Calculated properties

monoclinic TlB₃O₅ [No. 15] by r2SCAN → O 2p electron count per atom (filled states) 4.9, occupied O 2p band center relative to the valence band maximum -3.79 eV
orthorhombic La₄InSn₃ [No. 25] by r2SCAN → In 5p electron count per atom (filled states) 2.1, In 5p-band center vs. EF (occupied states) -1.61 eV, Sn 5s electron count per atom (filled states) 1.3, Sn 5s-band center vs. EF (occupied states) -7.31 eV, Sn 5p electron count per atom (filled states) 2.8, Sn 5p-band center vs. EF (occupied states) -2.05 eV
orthorhombic Nb₁₂RhSn₃ [No. 47] by r2SCAN → Nb 4d electron count per atom (filled states) 4.3, Nb 4d-band center vs. EF (occupied states) -1.99 eV, Rh 4d electron count per atom (filled states) 8.1, Rh 4d-band center vs. EF (occupied states) -3.20 eV, Sn 5s electron count per atom (filled states) 1.2, Sn 5s-band center vs. EF (occupied states) -8.50 eV
tetragonal Ba₂PdIn₇ [No. 115] by r2SCAN → Ba 5p electron count per atom (filled states) 6.0, Ba 5p-band center vs. EF (occupied states) -14.00 eV, Pd 4d electron count per atom (filled states) 9.5, Pd 4d-band center vs. EF (occupied states) -2.47 eV, In 5s electron count per atom (filled states) 1.1, In 5s-band center vs. EF (occupied states) -5.72 eV
BaMg3Ga [P21/m] by r2SCAN → Ba 5p electron count per atom (filled states) 6.0, Ba 5p-band center vs. EF (occupied states) -14.06 eV, Ga 4s electron count per atom (filled states) 1.7, Ga 4s-band center vs. EF (occupied states) -6.15 eV, Ga 4p electron count per atom (filled states) 3.9, Ga 4p-band center vs. EF (occupied states) -1.87 eV
monoclinic Nb₄V₂Si₃C₃ [No. 15] by r2SCAN → Nb 4d electron count per atom (filled states) 4.2, Nb 4d-band center vs. EF (occupied states) -3.48 eV, V 3d electron count per atom (filled states) 3.9, V 3d-band center vs. EF (occupied states) -2.69 eV, Si 3p electron count per atom (filled states) 2.8, Si 3p-band center vs. EF (occupied states) -3.76 eV
C9H14Cl2OTi [P21] by r2SCAN+rVV10 → O 2p electron count per atom (filled states) 4.4, occupied O 2p band center relative to the valence band maximum -4.23 eV, Cl 3p electron count per atom (filled states) 5.5, occupied Cl 3p band center relative to the valence band maximum -2.00 eV
monoclinic LiCdInO₃ [No. 11] by r2SCAN → Cd 4d electron count per atom (filled states) 9.9, occupied Cd 4d band center relative to the valence band maximum -6.59 eV, In 5s electron count per atom (filled states) 0.6, occupied In 5s band center relative to the valence band maximum -4.57 eV, In 5p electron count per atom (filled states) 0.8, occupied In 5p band center relative to the valence band maximum -3.06 eV
tetragonal La₂Pt₂Te [No. 127] by r2SCAN+rVV10 → La 5d electron count per atom (filled states) 2.1, La 5d-band center vs. EF (occupied states) -3.20 eV, La 4f electron count per atom (filled states) 0.2, La 4f-band center vs. EF (occupied states) -2.36 eV, Pt 5d electron count per atom (filled states) 9.0, Pt 5d-band center vs. EF (occupied states) -3.25 eV
tetragonal MgPd₁₅Bi₄ [No. 123] by r2SCAN → Pd 4d electron count per atom (filled states) 9.4, Pd 4d-band center vs. EF (occupied states) -2.87 eV, Bi 6s electron count per atom (filled states) 1.7, Bi 6s-band center vs. EF (occupied states) -11.50 eV, Bi 6p electron count per atom (filled states) 2.9, Bi 6p-band center vs. EF (occupied states) -4.78 eV
rhombohedral Mn₂NiCuSb₂ [No. 160] by r2SCAN → Sb 5s electron count per atom (filled states) 1.7, Sb 5s-band center vs. EF (occupied states) -10.29 eV, Sb 5p electron count per atom (filled states) 4.0, Sb 5p-band center vs. EF (occupied states) -3.95 eV
orthorhombic MgCdTe₂ [No. 31] by r2SCAN+rVV10 → Cd 4d electron count per atom (filled states) 10, occupied Cd 4d band center relative to the valence band maximum -8.08 eV, Te 5s electron count per atom (filled states) 1.9, occupied Te 5s band center relative to the valence band maximum -10.50 eV, Te 5p electron count per atom (filled states) 5.2, occupied Te 5p band center relative to the valence band maximum -1.76 eV